formula	system	method	remark	molecular adsorption energy (negative if bound) [eV]
amorphous HfO2 with 6.7 OH per nm²	MoOF4 adsorbed, 1.19 nm² cell	r2SCAN+rVV10	not checked against measurements; includes a rearrangement of the surface; one patch of a glass that a learned potential made; the adsorbed molecule has a nearly broken bond	-2.36
clean Mo(110) surface	Mo(CO)6 adsorbed on a full inhibitor layer of butanal (bound by butanal → C4H7O* + ½ H2; 5.9 per nm²), less one molecule per cell,, 1.54 nm² supercell	r2SCAN+rVV10	not checked against measurements	-0.44
clean TiN(100)	bis(cyclopentadienyl)ruthenium adsorbed on a full inhibitor layer of trimethoxy(propyl)silane (bound by Si(nPr)(OMe)3 → SiC5H13O2* + CH3O*; 1.7 per nm²), 1.78 nm² supercell	optB88-vdW//r2SCAN+rVV10	not checked against measurements	-0.61
m-ZrO2(-111) hydroxylated with 4.5 bridging OH nm⁻²	bis(ethylcyclopentadienyl)ruthenium adsorbed on a full inhibitor layer of butanethiol (bound by BuSH + OH* → C4H9S* + H2O; 3.0 per nm²), 1.33 nm² supercell	ωB97M-V//r2SCAN+rVV10	not checked against measurements	-1.07
clean W(110) surface	(cyclopentadienyl)tris(dimethylamido)hafnium adsorbed on a full inhibitor layer of 3-hexyne (bound by hexyne → C6H9* + ½ H2; 3.4 per nm²), 1.48 nm² supercell	optB88-vdW//r2SCAN+rVV10	not checked against measurements	-1.00
a-SiO2 (4.1 OH/nm²)	benzaldehyde adsorbed, 1.45 nm² supercell	optB88-vdW//r2SCAN+rVV10	not checked against measurements; one patch of a glass that a learned potential made; the slab has a lower form	-1.52
amorphous Si3N4 film surface with NH2 and NH site densities of 4.3 and 4.3 nm⁻², respectively	tetrakis(dimethylamido)hafnium adsorbed on a full inhibitor layer of 1,2,4-triazole (bound by triazole + NH2* → C2H2N3* + NH3; 3.4 per nm²), 1.16 nm² supercell	ωB97M-V//r2SCAN+rVV10	not checked against measurements; one patch of a glass that a learned potential made; the slab has a lower form	-1.28
bare Cu(111)	Si2Cl6 adsorbed on a full inhibitor layer of butanethiol (bound by BuSH → C4H9S* + ½ H2; 6.1 per nm²), less one molecule per cell,, 1.48 nm² cell	r2SCAN+rVV10	not checked against measurements	-0.57
a-Al2O3 (7.2 OH/nm²)	bis(tert-butylimido)bis(dimethylamido)molybdenum adsorbed on a full inhibitor layer of ethanol (bound by EtOH + OH* → C2H5O* + H2O; 5.4 per nm²), 1.11 nm² supercell	optB88-vdW//r2SCAN+rVV10	not checked against measurements; crowded by its periodic images; one patch of a glass that a learned potential made; the slab has a lower form	-1.20
clean Ru(0001) surface	RuO4 adsorbed on a full inhibitor layer of trimethylamine (bound by NMe3 → C3H8N* + ½ H2; 3.2 per nm²), less one molecule per cell,, 1.57 nm² supercell	r2SCAN+rVV10	not checked against measurements	-4.82
bare C54-TiSi2(001)	bis(cyclopentadienyl)dihydridomolybdenum adsorbed, 1.57 nm² cell	optB88-vdW//r2SCAN+rVV10	not checked against measurements; the adsorbed molecule has a nearly broken bond; the slab has a lower form	-2.08
Cl-capped silicon (100)-(2×1) surface, one Cl on each atom of the dimers	BCl3 adsorbed, 1.18 nm² supercell	HSE06-D3(BJ)//r2SCAN+rVV10	not checked against measurements	-0.30
H-capped germanium (100)-(2×1) surface, one H on each atom of the dimers	BCl3 adsorbed, 1.28 nm² supercell	rev-vdW-DF2//r2SCAN+rVV10	not checked against measurements	-0.28
clean Pt(111) surface	tricarbonyl(2,3-dimethylbutadiene)ruthenium adsorbed, 1.07 nm² supercell	r2SCAN+rVV10	its electronic state is in doubt; the adsorbed molecule has a nearly broken bond	-3.13